Computed values

[DFT (PBEsol)] B2 YAu (Pm-3m): bulk modulus K = 96 GPa
[DFT (PBEsol)] orthorhombic Hf3SiO8 (Immm): bulk modulus K = 233 GPa
[DFT (PBEsol)] tetragonal Sc3Au2Pt (P4/mmm): bulk modulus K = 128 GPa
[SevenNet-0 (machine-learned potential)] monoclinic ordered Hf0.5Ti2.5MoGa2 (C2/m): bulk modulus K = 138 GPa